Simulation summary

transition-state theory with Eckart tunneling on PW6B95-D3(BJ)//ωB97X-D3(BJ) predicts that the gas-phase silylation reaction Zr(N(CH3)2)4 + SiH4 → Zr(N(CH3)2)3(SiH3) + HN(CH3)2 (remark: not checked against measurements) has a log10 k at 100 °C (high-pressure limit, k in cm³ molecule⁻¹ s⁻¹) of -27.2, a log10 k at 200 °C (high-pressure limit, k in cm³ molecule⁻¹ s⁻¹) of -24.2, a log10 k at 300 °C (high-pressure limit, k in cm³ molecule⁻¹ s⁻¹) of -22.2 and a log10 k at 400 °C (high-pressure limit, k in cm³ molecule⁻¹ s⁻¹) of -20.7. transition-state theory with Eckart tunneling on CCSD(T)//ωB97X-D3(BJ) gives Al(CH3)2Cl + BBr3 → Al(CH3)BrCl + BBr2CH3 (gas-phase ligand exchange) (remark: not checked against measurements; its basis overbinds saddles with such heavy atoms, so the barrier is probably too low) a log10 k at 100 °C (high-pressure limit, k in cm³ molecule⁻¹ s⁻¹) of -17.7, a log10 k at 200 °C (high-pressure limit, k in cm³ molecule⁻¹ s⁻¹) of -17.2, a log10 k at 300 °C (high-pressure limit, k in cm³ molecule⁻¹ s⁻¹) of -16.8 and a log10 k at 400 °C (high-pressure limit, k in cm³ molecule⁻¹ s⁻¹) of -16.5. transition-state theory with Eckart tunneling on PBE0-D3(BJ)//ωB97X-D3(BJ) predicts that the gas-phase ligand exchange PtH(CH3)2Cp + AlH3 → PtH2(CH3)Cp + AlH2(CH3) (remark: not checked against measurements) has a log10 k at 100 °C (high-pressure limit, k in cm³ molecule⁻¹ s⁻¹) of -17.9, a log10 k at 200 °C (high-pressure limit, k in cm³ molecule⁻¹ s⁻¹) of -17.1, a log10 k at 300 °C (high-pressure limit, k in cm³ molecule⁻¹ s⁻¹) of -16.5 and a log10 k at 400 °C (high-pressure limit, k in cm³ molecule⁻¹ s⁻¹) of -16.1. transition-state theory with Eckart tunneling on PBE0-D3(BJ)//ωB97X-D3(BJ) gives the gas-phase protolysis GeClI3 + HI → GeI4 + HCl (remark: the same calculation in ωB97M-V missed its lab check on rates) a log10 k at 100 °C (high-pressure limit, k in cm³ molecule⁻¹ s⁻¹) of -30.6, a log10 k at 200 °C (high-pressure limit, k in cm³ molecule⁻¹ s⁻¹) of -27.0, a log10 k at 300 °C (high-pressure limit, k in cm³ molecule⁻¹ s⁻¹) of -24.6 and a log10 k at 400 °C (high-pressure limit, k in cm³ molecule⁻¹ s⁻¹) of -22.9. transition-state theory with Eckart tunneling on CCSD(T)//ωB97X-D3(BJ) gives the gas-phase reaction SiCl2(NH2)2 + NH3 → SiCl(NH2)3 + HCl (remark: the same calculation in ωB97M-V missed its lab check on rates) a log10 k at 100 °C (high-pressure limit, k in cm³ molecule⁻¹ s⁻¹) of -16.0, a log10 k at 200 °C (high-pressure limit, k in cm³ molecule⁻¹ s⁻¹) of -15.5, a log10 k at 300 °C (high-pressure limit, k in cm³ molecule⁻¹ s⁻¹) of -15.2 and a log10 k at 400 °C (high-pressure limit, k in cm³ molecule⁻¹ s⁻¹) of -15.0. transition-state theory with Eckart tunneling on PBE0-D3(BJ)//ωB97X-D3(BJ) predicts that Ta(CH3)3Cl2 + GeH4 → TaH(CH3)3Cl + GeH3Cl (gas-phase ligand exchange) (remark: not checked against measurements) has a log10 k at 100 °C (high-pressure limit, k in cm³ molecule⁻¹ s⁻¹) of -31.3, a log10 k at 200 °C (high-pressure limit, k in cm³ molecule⁻¹ s⁻¹) of -27.5, a log10 k at 300 °C (high-pressure limit, k in cm³ molecule⁻¹ s⁻¹) of -25.0 and a log10 k at 400 °C (high-pressure limit, k in cm³ molecule⁻¹ s⁻¹) of -23.2. transition-state theory with Eckart tunneling on PW6B95-D3(BJ)//ωB97X-D3(BJ) predicts that the gas-phase silylation Co(EtCp)2 + SiH4 → Co(EtCp)(SiH3) + EtCpH (EtCpH: 1-ethylcyclopentadiene) (remark: not checked against measurements; part of the path wasn't followed, so the barrier may be higher; needs a change of spin, so may be far slower) has a log10 of the high-pressure-limit rate constant (cm³ molecule⁻¹ s⁻¹) at 100 °C for the doublet pathway of -32.7, a log10 of the high-pressure-limit rate constant (cm³ molecule⁻¹ s⁻¹) at 200 °C for the doublet pathway of -28.7, a log10 of the high-pressure-limit rate constant (cm³ molecule⁻¹ s⁻¹) at 300 °C for the doublet pathway of -26.0 and a log10 of the high-pressure-limit rate constant (cm³ molecule⁻¹ s⁻¹) at 400 °C for the doublet pathway of -24.1. transition-state theory with Eckart tunneling on ωB97M-V//ωB97X-D3(BJ) predicts that the gas-phase ligand exchange NbH3Cp2 + Zn(C2H5)2 → NbH2(C2H5)Cp2 + ZnH(C2H5) (remark: not checked against measurements) has a log10 k at 100 °C (high-pressure limit, k in cm³ molecule⁻¹ s⁻¹) of -34.8, a log10 k at 200 °C (high-pressure limit, k in cm³ molecule⁻¹ s⁻¹) of -30.7, a log10 k at 300 °C (high-pressure limit, k in cm³ molecule⁻¹ s⁻¹) of -28.0 and a log10 k at 400 °C (high-pressure limit, k in cm³ molecule⁻¹ s⁻¹) of -26.1. transition-state theory with Eckart tunneling on PW6B95-D3(BJ)//ωB97X-D3(BJ) gives the gas-phase reaction Ta(OH)2I3 + H2O → Ta(OH)3I2 + HI (remark: the same calculation in ωB97M-V missed its lab check on rates; overstated, as the saddle lies below the reactants) a log10 k at 100 °C (high-pressure limit, k in cm³ molecule⁻¹ s⁻¹) of -14.3, a log10 k at 200 °C (high-pressure limit, k in cm³ molecule⁻¹ s⁻¹) of -14.3, a log10 k at 300 °C (high-pressure limit, k in cm³ molecule⁻¹ s⁻¹) of -14.3 and a log10 k at 400 °C (high-pressure limit, k in cm³ molecule⁻¹ s⁻¹) of -14.2. transition-state theory with Eckart tunneling on PBE0-D3(BJ)//ωB97X-D3(BJ) gives Ti(CH3)Cl3 + Al(C2H5)3 → Ti(C2H5)Cl3 + Al(C2H5)2(CH3) (gas-phase ligand exchange) (remark: not checked against measurements) a log10 k at 100 °C (high-pressure limit, k in cm³ molecule⁻¹ s⁻¹) of -17.9, a log10 k at 200 °C (high-pressure limit, k in cm³ molecule⁻¹ s⁻¹) of -17.6, a log10 k at 300 °C (high-pressure limit, k in cm³ molecule⁻¹ s⁻¹) of -17.3 and a log10 k at 400 °C (high-pressure limit, k in cm³ molecule⁻¹ s⁻¹) of -17.1. transition-state theory with Eckart tunneling on PBE0-D3(BJ)//ωB97X-D3(BJ) gives the bimolecular oxidative-addition reaction between IrH(PF3)3(g) and HCl(g) producing IrH2Cl(PF3)3(g) (remark: the same calculation in ωB97M-V missed its lab check on rates; may be far slower at low pressure) a log10 k at 100 °C (high-pressure limit, k in cm³ molecule⁻¹ s⁻¹) of -13.0, a log10 k at 200 °C (high-pressure limit, k in cm³ molecule⁻¹ s⁻¹) of -13.2, a log10 k at 300 °C (high-pressure limit, k in cm³ molecule⁻¹ s⁻¹) of -13.3 and a log10 k at 400 °C (high-pressure limit, k in cm³ molecule⁻¹ s⁻¹) of -13.3. transition-state theory with Eckart tunneling on r²SCAN-D4//ωB97X-D3(BJ) gives the gas-phase reaction between Sn(CH3)4 and SiF2 yielding the insertion product Sn(SiF2CH3)(CH3)3 (remark: the same calculation in ωB97M-V missed its lab check on rates; may be far slower at low pressure) a log10 k at 100 °C (high-pressure limit, k in cm³ molecule⁻¹ s⁻¹) of -21.9, a log10 k at 200 °C (high-pressure limit, k in cm³ molecule⁻¹ s⁻¹) of -20.3, a log10 k at 300 °C (high-pressure limit, k in cm³ molecule⁻¹ s⁻¹) of -19.2 and a log10 k at 400 °C (high-pressure limit, k in cm³ molecule⁻¹ s⁻¹) of -18.4. transition-state theory with Eckart tunneling on r²SCAN-D4//ωB97X-D3(BJ) predicts that the reaction SiBr4(g) + SiHCl3(g) → SiBr3SiCl3(g) + HBr(g) (remark: not checked against measurements) has a log10 k at 100 °C (high-pressure limit, k in cm³ molecule⁻¹ s⁻¹) of -50.2, a log10 k at 200 °C (high-pressure limit, k in cm³ molecule⁻¹ s⁻¹) of -42.7, a log10 k at 300 °C (high-pressure limit, k in cm³ molecule⁻¹ s⁻¹) of -37.8 and a log10 k at 400 °C (high-pressure limit, k in cm³ molecule⁻¹ s⁻¹) of -34.3. transition-state theory with Eckart tunneling on PBE0-D3(BJ)//ωB97X-D3(BJ) gives the gas-phase reaction Hf(NH2)I3 + NH3 → Hf(NH2)2I2 + HI (remark: the same calculation in ωB97M-V missed its lab check on rates) a log10 k at 100 °C (high-pressure limit, k in cm³ molecule⁻¹ s⁻¹) of -23.2, a log10 k at 200 °C (high-pressure limit, k in cm³ molecule⁻¹ s⁻¹) of -21.3, a log10 k at 300 °C (high-pressure limit, k in cm³ molecule⁻¹ s⁻¹) of -20.0 and a log10 k at 400 °C (high-pressure limit, k in cm³ molecule⁻¹ s⁻¹) of -19.1. transition-state theory with Eckart tunneling on PBE0-D3(BJ)//ωB97X-D3(BJ) gives the gas-phase protolysis of the hafnium complex Hf(N(CH3)2)4 by H2O2 to give Hf(N(CH3)2)3(OOH) + HN(CH3)2 (remark: the same calculation in ωB97M-V missed its lab check on rates; part of the path wasn't followed, so the barrier may be higher; overstated, as the saddle lies below the reactants) a log10 k at 100 °C (high-pressure limit, k in cm³ molecule⁻¹ s⁻¹) of -9.4, a log10 k at 200 °C (high-pressure limit, k in cm³ molecule⁻¹ s⁻¹) of -9.8, a log10 k at 300 °C (high-pressure limit, k in cm³ molecule⁻¹ s⁻¹) of -10.5 and a log10 k at 400 °C (high-pressure limit, k in cm³ molecule⁻¹ s⁻¹) of -11.1. transition-state theory with Eckart tunneling on ωB97M-V//ωB97X-D3(BJ) gives the gas-phase ligand exchange Ti(CH3)2I2 + Al(CH3)3 → Ti(CH3)3I + Al(CH3)2I (remark: not checked against measurements; a lower saddle may exist; part of the path wasn't followed, so the barrier may be higher) a log10 k at 100 °C (high-pressure limit, k in cm³ molecule⁻¹ s⁻¹) of -18.9, a log10 k at 200 °C (high-pressure limit, k in cm³ molecule⁻¹ s⁻¹) of -18.2, a log10 k at 300 °C (high-pressure limit, k in cm³ molecule⁻¹ s⁻¹) of -17.7 and a log10 k at 400 °C (high-pressure limit, k in cm³ molecule⁻¹ s⁻¹) of -17.4. transition-state theory with Eckart tunneling on ωB97M-V//ωB97X-D3(BJ) predicts that the gas-phase protolysis Ta(OH)2F3 + H2O → Ta(OH)3F2 + HF (remark: this method missed its lab check on rates) has a log10 k at 100 °C (high-pressure limit, k in cm³ molecule⁻¹ s⁻¹) of -15.7, a log10 k at 200 °C (high-pressure limit, k in cm³ molecule⁻¹ s⁻¹) of -14.9, a log10 k at 300 °C (high-pressure limit, k in cm³ molecule⁻¹ s⁻¹) of -14.5 and a log10 k at 400 °C (high-pressure limit, k in cm³ molecule⁻¹ s⁻¹) of -14.1. transition-state theory with Eckart tunneling on ωB97M-V//ωB97X-D3(BJ) predicts that the gas-phase protolysis Ta(CH3O)2Cl3 + CH3OH → Ta(CH3O)3Cl2 + HCl (remark: this method missed its lab check on rates; overstated, as the saddle lies below the reactants) has a log10 k at 100 °C (high-pressure limit, k in cm³ molecule⁻¹ s⁻¹) of -13.2, a log10 k at 200 °C (high-pressure limit, k in cm³ molecule⁻¹ s⁻¹) of -13.4, a log10 k at 300 °C (high-pressure limit, k in cm³ molecule⁻¹ s⁻¹) of -13.5 and a log10 k at 400 °C (high-pressure limit, k in cm³ molecule⁻¹ s⁻¹) of -13.6. transition-state theory with Eckart tunneling on ωB97M-V//ωB97X-D3(BJ) gives the gas-phase reaction MoO2(CH3O)Cl + CH3OH → MoO2(CH3O)2 + HCl (remark: this method missed its lab check on rates) a log10 k at 100 °C (high-pressure limit, k in cm³ molecule⁻¹ s⁻¹) of -18.6, a log10 k at 200 °C (high-pressure limit, k in cm³ molecule⁻¹ s⁻¹) of -17.8, a log10 k at 300 °C (high-pressure limit, k in cm³ molecule⁻¹ s⁻¹) of -17.2 and a log10 k at 400 °C (high-pressure limit, k in cm³ molecule⁻¹ s⁻¹) of -16.8. transition-state theory with Eckart tunneling on PBE0-D3(BJ)//ωB97X-D3(BJ) gives the gas-phase silylation Ta((CH3)3CN)(N(CH3)2)3 + SiH2Cl2 → Ta((CH3)3CN)(N(CH3)2)2(SiHCl2) + HN(CH3)2 (remark: not checked against measurements) a log10 k at 100 °C (high-pressure limit, k in cm³ molecule⁻¹ s⁻¹) of -25.3, a log10 k at 200 °C (high-pressure limit, k in cm³ molecule⁻¹ s⁻¹) of -23.2, a log10 k at 300 °C (high-pressure limit, k in cm³ molecule⁻¹ s⁻¹) of -21.8 and a log10 k at 400 °C (high-pressure limit, k in cm³ molecule⁻¹ s⁻¹) of -20.8. transition-state theory with Eckart tunneling on r²SCAN-D4//ωB97X-D3(BJ) gives the gas-phase protolysis Rh(hfac)(CO)2 + CH3CH(CH3)OH → Rh(CH3CH(CH3)O)(CO)2 + Hhfac (Hhfac: hexafluoroacetylacetone (enol), hfac: hexafluoroacetylacetonate) (remark: the same calculation in ωB97M-V missed its lab check on rates; a lower saddle may exist) a log10 k at 100 °C (high-pressure limit, k in cm³ molecule⁻¹ s⁻¹) of -34.4, a log10 k at 200 °C (high-pressure limit, k in cm³ molecule⁻¹ s⁻¹) of -30.4, a log10 k at 300 °C (high-pressure limit, k in cm³ molecule⁻¹ s⁻¹) of -27.8 and a log10 k at 400 °C (high-pressure limit, k in cm³ molecule⁻¹ s⁻¹) of -26.0. transition-state theory with Eckart tunneling on PW6B95-D3(BJ)//ωB97X-D3(BJ) predicts that the gas-phase silylation NiCp(NO) + SiH4 → Ni(SiH3)(NO) + CpH (remark: not checked against measurements; spin-contaminated) has a log10 k at 100 °C (high-pressure limit, k in cm³ molecule⁻¹ s⁻¹) of -34.7, a log10 k at 200 °C (high-pressure limit, k in cm³ molecule⁻¹ s⁻¹) of -29.8, a log10 k at 300 °C (high-pressure limit, k in cm³ molecule⁻¹ s⁻¹) of -26.5 and a log10 k at 400 °C (high-pressure limit, k in cm³ molecule⁻¹ s⁻¹) of -24.2. transition-state theory with Eckart tunneling on r²SCAN-D4//ωB97X-D3(BJ) gives the bimolecular oxidative-addition reaction between IrCl(CO)2(g) and CH3CH2I(g) producing Ir(C2H5)ClI(CO)2(g) (remark: the same calculation in ωB97M-V missed its lab check on rates; may be far slower at low pressure; backside and radical paths weren't searched) a log10 k at 100 °C (high-pressure limit, k in cm³ molecule⁻¹ s⁻¹) of -15.4, a log10 k at 200 °C (high-pressure limit, k in cm³ molecule⁻¹ s⁻¹) of -15.4, a log10 k at 300 °C (high-pressure limit, k in cm³ molecule⁻¹ s⁻¹) of -15.3 and a log10 k at 400 °C (high-pressure limit, k in cm³ molecule⁻¹ s⁻¹) of -15.3. transition-state theory with Eckart tunneling on PW6B95-D3(BJ)//ωB97X-D3(BJ) predicts that the gas-phase reaction HfI4 + Si(OH)(CH3)(OSiH3)2 → Hf(OSi(CH3)(OSiH3)2)I3 + HI (second reactant: a molecular model of a silanol beside a methyl; surface modeled: a low-k organosilicate) (remark: not checked against measurements; another of the model's groups binds in the highest saddle, which may lie too low; overstated, as the saddle lies below the reactants) has a log10 k at 100 °C (high-pressure limit, k in cm³ molecule⁻¹ s⁻¹) of -13.4, a log10 k at 200 °C (high-pressure limit, k in cm³ molecule⁻¹ s⁻¹) of -14.2, a log10 k at 300 °C (high-pressure limit, k in cm³ molecule⁻¹ s⁻¹) of -14.6 and a log10 k at 400 °C (high-pressure limit, k in cm³ molecule⁻¹ s⁻¹) of -14.9. transition-state theory with Eckart tunneling on r²SCAN-D4//ωB97X-D3(BJ) predicts that RuH3(O)F + SiH4 → RuH4(O) + SiH3F (gas-phase ligand exchange) (remark: not checked against measurements; a species has a lower, rearranged form) has a log10 k at 100 °C (high-pressure limit, k in cm³ molecule⁻¹ s⁻¹) of -15.2, a log10 k at 200 °C (high-pressure limit, k in cm³ molecule⁻¹ s⁻¹) of -14.8, a log10 k at 300 °C (high-pressure limit, k in cm³ molecule⁻¹ s⁻¹) of -14.5 and a log10 k at 400 °C (high-pressure limit, k in cm³ molecule⁻¹ s⁻¹) of -14.2. transition-state theory with Eckart tunneling on ωB97M-V//ωB97X-D3(BJ) predicts that the gas-phase ligand exchange Rh(EtCp)(CO)2 + AlCl3 → RhCl(CO)2 + Al(EtCp)Cl2 (remark: not checked against measurements; in ωB97M-V at 300 °C it's limited by the products' separation, so only an upper bound) has a log10 k at 100 °C (high-pressure limit, k in cm³ molecule⁻¹ s⁻¹) of -29.0, a log10 k at 200 °C (high-pressure limit, k in cm³ molecule⁻¹ s⁻¹) of -24.7, a log10 k at 300 °C (high-pressure limit, k in cm³ molecule⁻¹ s⁻¹) of -21.8 and a log10 k at 400 °C (high-pressure limit, k in cm³ molecule⁻¹ s⁻¹) of -19.8. transition-state theory with Eckart tunneling on r²SCAN-D4//ωB97X-D3(BJ) gives the gas-phase protolysis Ru(dmpd)2 + CH3OH → Ru(CH3O)(dmpd) + Hdmpd (Hdmpd: 2,4-dimethyl-1,3-pentadiene, dmpd: 2,4-dimethylpentadienyl) (remark: the same calculation in ωB97M-V missed its lab check on rates) a log10 k at 100 °C (high-pressure limit, k in cm³ molecule⁻¹ s⁻¹) of -23.0, a log10 k at 200 °C (high-pressure limit, k in cm³ molecule⁻¹ s⁻¹) of -19.5, a log10 k at 300 °C (high-pressure limit, k in cm³ molecule⁻¹ s⁻¹) of -18.2 and a log10 k at 400 °C (high-pressure limit, k in cm³ molecule⁻¹ s⁻¹) of -17.6. transition-state theory with Eckart tunneling on ωB97M-V//ωB97X-D3(BJ) predicts that the gas-phase protolysis SiHCl(OH)2 + H2O → SiH(OH)3 + HCl (remark: this method missed its lab check on rates) has a log10 k at 100 °C (high-pressure limit, k in cm³ molecule⁻¹ s⁻¹) of -22.7, a log10 k at 200 °C (high-pressure limit, k in cm³ molecule⁻¹ s⁻¹) of -21.0, a log10 k at 300 °C (high-pressure limit, k in cm³ molecule⁻¹ s⁻¹) of -19.8 and a log10 k at 400 °C (high-pressure limit, k in cm³ molecule⁻¹ s⁻¹) of -18.9. transition-state theory with Eckart tunneling on CCSD(T)//ωB97X-D3(BJ) gives the protolytic ligand substitution of Al(CH3)2Cl(g) with CH3CH(CH3)OH(g) that produces Al(CH3CH(CH3)O)(CH3)Cl(g) and releases CH4(g) (remark: the same calculation in ωB97M-V missed its lab check on rates; overstated, as the saddle lies below the reactants) a log10 k at 100 °C (high-pressure limit, k in cm³ molecule⁻¹ s⁻¹) of -12.8, a log10 k at 200 °C (high-pressure limit, k in cm³ molecule⁻¹ s⁻¹) of -13.4, a log10 k at 300 °C (high-pressure limit, k in cm³ molecule⁻¹ s⁻¹) of -13.8 and a log10 k at 400 °C (high-pressure limit, k in cm³ molecule⁻¹ s⁻¹) of -14.0. transition-state theory with Eckart tunneling on ωB97M-V//ωB97X-D3(BJ) predicts that the gas-phase protolysis Pt(CH3)3Cp + N2H4 → Pt(NH2NH)(CH3)3 + CpH (remark: this method missed its lab check on rates) has a log10 k at 100 °C (high-pressure limit, k in cm³ molecule⁻¹ s⁻¹) of -29.9, a log10 k at 200 °C (high-pressure limit, k in cm³ molecule⁻¹ s⁻¹) of -26.9, a log10 k at 300 °C (high-pressure limit, k in cm³ molecule⁻¹ s⁻¹) of -24.8 and a log10 k at 400 °C (high-pressure limit, k in cm³ molecule⁻¹ s⁻¹) of -23.4. transition-state theory with Eckart tunneling on r²SCAN-D4//ωB97X-D3(BJ) gives the formation of IrOCl(CO)2 and N2 from IrCl(CO)2 and N2O by gas-phase O-atom transfer (remark: the same calculation in ωB97M-V missed its lab check on rates; part of the path wasn't followed, so the barrier may be higher; needs a change of spin, so may be far slower; strong spin-orbit coupling is left out; a far lower saddle may exist) a common logarithm of the limiting high-pressure second-order rate constant in cm³/(molecule·s) at 100 °C via the singlet pathway of -24.8, a common logarithm of the limiting high-pressure second-order rate constant in cm³/(molecule·s) at 200 °C via the singlet pathway of -22.3, a common logarithm of the limiting high-pressure second-order rate constant in cm³/(molecule·s) at 300 °C via the singlet pathway of -20.6 and a common logarithm of the limiting high-pressure second-order rate constant in cm³/(molecule·s) at 400 °C via the singlet pathway of -19.4. transition-state theory with Eckart tunneling on r²SCAN-D4//ωB97X-D3(BJ) gives the gas-phase reaction MoCp2 + SiF(OH)(OSiH3)2 → MoH(OSiF(OSiH3)2)Cp2 (second reactant: a molecular model of a silanol beside a fluoride; surface modeled: silica) (remark: not checked against measurements; needs a change of spin, so may be far slower; another path, which needs no crossing of spins, may set the rate) a common logarithm of the limiting high-pressure second-order rate constant in cm³/(molecule·s) at 100 °C via the singlet pathway of -18.5, a common logarithm of the limiting high-pressure second-order rate constant in cm³/(molecule·s) at 200 °C via the singlet pathway of -18.3, a common logarithm of the limiting high-pressure second-order rate constant in cm³/(molecule·s) at 300 °C via the singlet pathway of -18.1 and a common logarithm of the limiting high-pressure second-order rate constant in cm³/(molecule·s) at 400 °C via the singlet pathway of -18.0.